The (0001) facet of rhombohedral Fe₂O₃ (R-3c, rhombohedral) (t_film = 6.6 Å) was studied in PBE (remark: doubtful: it includes the strain energy of another functional's geometry), where its γ_surf equals 1.09 J m⁻². In experiments on Fe2O3 (haematite, R-3c), the mean surface energy is 1.357 J/m² (surface free energy in vacuo).